Within SevenNet-l3i5 (machine-learned potential), GaAlP2 (P-4m2) (-0.5% biaxial strain in the (001) plane) is found to have an atomic volume of 20.7 Å³/atom. Within r²SCAN, Sn5S3Te2 (I4/mmm) is found to have a computed E_gap of 0.00 eV. Within GGA-PBEsol, CuInF4 (Cmmm) is found to have an a of 6.805 angstrom, a b of 7.239 angstrom, a c-axis length of 3.340 angstrom, a mass per unit volume of 5.134 g/cm^3 and an average nearest-neighbor distance ⟨d_NN⟩ of 2.117 angstrom. YGa3InN5 (Imm2) was studied in GGA-PBE (remark: doubtful), where its conduction-band effective mass equals 0.35 m_e. MgAgAs-type LuAuSn was studied in WC, where its density of states within about 0.2 eV of the Fermi energy equals 0.080 states/eV per atom. Within DFT-LDA, Nb3AsP2 (Fdd2) is found to have an E_form of -1.00 eV atom⁻¹. As measured, BaTiO3 (Pm-3m) has a Young's modulus of 120 GPa (cubic, ceramic, above Tc), a C11 of 214 GPa (cubic), a C12 of 140 GPa (cubic) and a C44 of 119 GPa (cubic). As measured, BaTiO3 (P4mm) has a shear modulus of 38 GPa (ceramic, 298 K, about 99% dense, ultrasonic). cubic BaTiO3 (Pm-3m) (Pmmm initial structure) was studied in rigid-ion Morse (force field), where its G_VRH equals 87.76 GPa, its Young's modulus (Voigt–Reuss–Hill average) equals 223.2 GPa, its elastic stiffness coefficient c11 equals 227.5 GPa, its elastic stiffness coefficient c12 equals 130.5 GPa, its elastic stiffness coefficient c44 equals 130.5 GPa and its structural energy difference relative to the Pm-3m form equals 0.00 meV/atom. Measurements on ZnSe (P63mc) find a band gap of 2.8 eV (wurtzite, 0 K, direct). wurtzite ZnSe (P63mc) was studied in GLLB-SC, where its computed E_gap equals 2.34 eV. A two-dimensional (2D) nanosheet of AuBr was studied in SevenNet-l3i5 (machine-learned potential) (remark: doubtful: it relaxed to a cell whose proportions differ from the given one's by over 8%), where its lowest zone-centre optic mode frequency (negative when imaginary) equals 29.57 cm^-1. Co3Sn2 (R-3m) (+4.5% equibiaxial strain in (0001)) was studied in GGA-PBEsol, where its computed E_gap equals 0.00 eV. Within HSEsol, a two-dimensional (2D) nanosheet of CrPCl (uniaxial strain ε_yy = +2%, y in-plane and ⊥ shortest lattice vector) is found to have a largest on-site spin moment of 2.872 μ_B. Within MACE-MPA-0 (machine-learned potential), La2MnNiO6 (Fm-3m) is found to have an atomic volume of 11.9 Å³/atom. Within PET-OMAD-S (machine-learned potential), GaAlN2 (R3m) is found to have an atomic volume of 10.9 Å³/atom. La2NiSiTe6 (P4/mmm) (under 5 GPa) was studied in r²SCAN, where its density of states within about 0.2 eV of the Fermi energy equals 0.483 states/eV per atom. Within GFN1-xTB (tight binding), Y3Si6N11 (P4bm) (remark: doubtful) is found to have a direction-averaged hole mass m_h (harmonic mean) of 3.729 m_e. Cr2AlO4 (I41/amd) was studied in PET-OMat-S (machine-learned potential) (remark: doubtful), where its G_VRH equals 57.80 GPa, its Young's modulus (Voigt–Reuss–Hill average) equals 160.4 GPa, its Poisson's ratio ν_H in the Hill approximation equals 0.388, its polycrystalline longitudinal sound velocity equals 8.442 km/s, its transverse elastic wave velocity in the polycrystal equals 3.616 km/s and its θ_D^el equals 556.2 K. Within GW (G₀W₀@PBE), rock-salt LiH (+3% [110] uniaxial strain) is found to have a computed E_gap of 4.65 eV. Within MS2, RhAl2 (P4/mmm) is found to have an atomic volume of 16.8 Å³/atom. A two-dimensional (2D) nanosheet of VS2 was studied in WC (remark: without LO-TO splitting), where its top zone-centre optical mode equals 440 cm^-1. Within PBE+D3(BJ), VSeClBr (Imm2) (lattice fixed to that of VSClBr) is found to have a density of states within about 0.2 eV of the Fermi energy of 0.633 states/eV per atom, an average band velocity magnitude at E_F of 1.534 10⁵ m/s, an electron spin polarization in an energy window around E_F of 93.03 % and a largest on-site spin moment of 1.252 μ_B. Pb3Si7 (I-4m2) (lattice fixed to that of Sn3Si7) was studied in optB88-vdW, where its density of states within about 0.2 eV of the Fermi energy equals 0.200 states/eV per atom. Within GGA-PBEsol, HfZr3O8 (C2/c) is found to have a conduction-band effective mass of 0.80 m_e. α-CsSnI3 (Pm-3m) (+1% [001] uniaxial strain) was studied in DFT-LDA, where its computed direct gap E_g,dir equals 0.343 eV. InGa2B2P5 (I-4m2) was studied in PBE0, where its computed E_gap equals 1.89 eV.